DFT results

r2SCAN meta-GGA predicts that Bi at the Σ5 (310)[001] symmetric tilt grain boundary in fcc Au (one solute atom per 0.54 nm²) (remark: this method missed its lab check) has a lowest segregation energy, referenced to a substitutional site in bulk Au (negative values favour segregation) of -0.91 eV.

RPBE//rev-vdW-DF2 gives chd (1,3-cyclohexadiene) adsorbed on Ir(211) (1.09 nm² cell, chd: 1,3-cyclohexadiene) (remark: not checked against measurements) a ΔE_ads per adsorbate (mean, 0.9 nm^-2, negative = exothermic) of -2.04 eV, a ΔE_ads per adsorbate (mean, 1.8 nm^-2, negative = exothermic) of -1.87 eV and a ΔE_ads per adsorbate (mean, 2.7 nm^-2, negative = exothermic) of -1.18 eV.

r2SCAN+rVV10//rev-vdW-DF2 predicts that SiH₃SiH₂SiH₂(ads) → SiH₂SiH₂(ads) + SiH₃(ads) on NbSi₂(10-12) with Si termination (remark: the same calculation in rev-vdW-DF2 missed its lab check) has an energy barrier for the surface reaction from the adsorbed initial state of 0.27 eV.

ωB97M-V//PBE0-D3(BJ) predicts that gaseous SF3 has a ground-state multiplicity of 2.

r2SCAN-D4//ωB97X-D3(BJ) gives gaseous ZrMe2 (name: dimethylzirconium) (remark: the singlet is spin-contaminated, so the true gap may differ much; a ground state's spin is unsure) a S–T gap E_singlet − E_triplet (without ZPVE) of 0.08 eV.

rev-vdW-DF2//r2SCAN+rVV10 predicts that the reaction Li* + PMe3(g) → Li(PMe3)* at a top Li atom (originally bonded to 5 F) on LiF(100) (1.18 nm² cell) (remark: not checked against measurements) has a ΔE of ligand uptake of -0.34 eV.

ωB97M(2)//PBE0-D3(BJ) predicts that the gas-phase reaction MnCp2 + H2O → MnCp(OH) + CpH (remark: not checked against measurements; the saddle lies below the separated products; a ground state's spin is unsure; the barrier from the reactants' complex may be much higher) has a one-step activation enthalpy at 298 K relative to the separated reactants of 39.1 kJ/mol.

r2SCAN+rVV10 gives the reaction Sn-O + HF → Sn-F + H-O of one molecule with one Sn-O bond in glassy SnO₂ (in the product state for one representative 2.25 Å Sn–O bond, attacked Sn initially coordinated by 6 O, leaving O by 3 Sn at 106° and 118° to that bond) (remark: a learned potential made the glass; other bonds change too; the molecule splits at another bond first) a Sn–O distance for the scissile bond (attacked to departing atom) of 2.82 angstrom, a distance between the attacked Sn and the F of the molecule of 2.30 angstrom, a separation of the migrating hydrogen from the molecule-derived fluorine of 1.51 angstrom and a distance between the leaving O and the transferred H of 1.00 angstrom.

TASK on r2SCAN+rVV10 geometries gives a w-AlN(0001) parallel-plate capacitor (RhAl(110) plates, shorted, V = 0) (film thickness 8 cation planes, CsCl-structured RhAl strained in-plane to match the film, atomically sharp interfaces, single-domain state) (remark: not checked against measurements; the electrode is strained by up to 6.4%; sensitive to the k-mesh) an internal electric field along the film normal (positive along the polarization) of -0.8 MV/cm.

r2SCAN meta-GGA gives SrAu5 (P6/mmm) (remark: not checked against measurements) an area fraction of open FS sheets of 61 %, a relative Fermi surface area of closed hole-like pockets of 9 % and a contribution of closed electron sheets to the total Fermi surface area of 30 %.

transition-state theory on r2SCAN+rVV10 predicts that the reaction Hf(NMe2)4 → Hf(NMe2)3* + NMe2* (Hf(NMe2)4 = tetrakis(dimethylamido)hafnium) on bare W(110) surface (1.13 nm² supercell, gas pressure 10 Pa) (remark: this method missed its lab check on sticking probabilities; a higher saddle may lie on the way; with estimated vibrations) has a log10 of the prefactor of the reaction from the adsorbed state in s⁻¹ at 250 °C of 13.0 and a decadic logarithm of the rate coefficient in s⁻¹ for reaction out of the adsorbed state at 250 °C of 8.6.

LAK with a full core hole on r2SCAN geometries predicts that an O atom (neighbours Zn at 2.02 Å (which has 4 O), In at 2.05 Å (5 O), In at 2.25 Å (5 O), In at 2.34 Å (6 O)) in amorphous InGaZnO4 (defect-free, quenched sample 5, 1 eV broadening, energy scale calibrated to ZnO's measured peak) (remark: not checked against measurements; a learned potential made the glass) has an O K-edge XANES peak height (absolute cross section, peak 1 of 3) of 1.11 Mb, an oxygen K-edge photoabsorption cross section at peak 2 of 3 of 0.76 Mb and an oxygen K-edge X-ray absorption cross section at peak 3 of 3 of 0.42 Mb.

RPBE on r2SCAN+rVV10 geometries gives an orthorhombic (Pca2_1) Hf₀.₅Zr₀.₅O₂(111) ferroelectric capacitor with Ru(0001) electrodes at zero bias (6 cation planes thick, ordered alloy, hcp Ru strained to fit the film, abrupt single-domain model, polarization counted from cubic fluorite, with 1/2 F added for each outermost cation at its top interface) (remark: not checked against measurements; such voltages were far off in lab checks, mostly with the wrong sign) a built-in voltage V_bi (top minus bottom electron barrier, D = 0) of -0.02 V.

r2SCAN meta-GGA gives a Zn atom (bonded to 4 O; 3.67 Å from the defect) at an O vacancy (charge 0; the missing O was bonded to 2 In and 1 Zn; nearest metals Zn at 1.7 Å, In at 1.7 Å, In at 2.1 Å, In at 3.2 Å and In at 3.4 Å) in In-Zn-O in the amorphous phase (In:Zn at. ratio 1:1) (remark: not checked against measurements; a learned potential made the glass; with the core hole its sign may differ) an initial-state chemical shift of the Zn 1s binding energy from its mean in the defect-free film of -0.06 eV and an initial-state contribution to the Zn 1s binding energy shift, referenced to the same atom with no defect present of 0.08 eV.

r2SCAN+rVV10//rev-vdW-DF2 predicts that BH₃/Ru(10-11) (remark: the same calculation in rev-vdW-DF2 missed its lab check) has an adsorption energy ΔE_ads (exothermic negative) of -3.31 eV.

HSE06 (partly with r2SCAN force constants) + T-matrix and Boltzmann transport predicts that oxygen at the nitrogen position (ON) in AlN (aluminium nitride) (+1 charge state, excluding phonon scattering by free carriers, isotropic average) (remark: the same calculation in r2SCAN missed its lab check on dopants that give free carriers; the defect's scattering is probably a little low) has a κ_lat(300 K) at a defect concentration of 1×10¹⁷ cm⁻³ of 340 W/mK, a lattice thermal conductivity at 300 K for a defect concentration of 1 × 10¹⁸ cm⁻³ of 340 W/mK, a phonon thermal conductivity at 300 K and a defect density of 1 × 10¹⁹ cm⁻³ of 334 W/mK, a κ_L at 300 K with 1 × 10²⁰ defects/cm³ of 294 W/mK and a lattice thermal conductivity (LTC) with 1 × 10^21 defects/cm^3 at T = 300 K of 184 W/mK.